{"formula": "iridium", "sg": "Fm-3m", "case": "step along [1-12] on the (110) surface, stepped (5 3 -1) face without reconstruction, monolayer steps, 4.4 Å terrace width, 8-coordinate Ir atom counting bonds up to 3.25 Å", "xc": "PBEsol", "outward relaxation perpendicular to the vicinal surface relative to the bulk-terminated position [Å]": -0.10, "average bond length change relative to bulk [%]": -1.7, "occupied d-band center relative to the Fermi level [eV]": -3.11}
{"formula": "SnO2", "sg": "P42/mnm", "case": "(100) surface, rutile-type structure, 19.0 Å slab, relaxed in the 1×1 cell, cut between atomic planes 0.53 Å apart, with O outermost on both sides, for the Sn atom 1.03 Å below the outermost atom", "xc": "r2SCAN", "outward relaxation relative to the bulk-terminated position [Å]": 0.02, "lateral atomic relaxation from the bulk-truncated position [Å]": 0.06, "QTAIM atomic charge [e]": 2.45, "closest Sn-O contact [Å]": 1.999}